* SbI3 adsorbed on hydroxylated α-Al2O3(0001), with 15.3 bridging OH per nm², coverage 0.73 per nm², intact: r2SCAN+rVV10 shortest bond from adsorbate Sb to surface Al 3.18 Å, shortest hydrogen bond (O-H···I, from the surface's H to the acceptor) 2.63 Å, largest change in I-Sb bond length on adsorption 0.148 Å